First-principles data

Cu2MnHfS4 (Fmm2) by r²SCAN => polycrystalline longitudinal sound velocity 4.465 km/s, polycrystalline transverse sound velocity 1.942 km/s, Debye temperature from elastic constants 239.8 K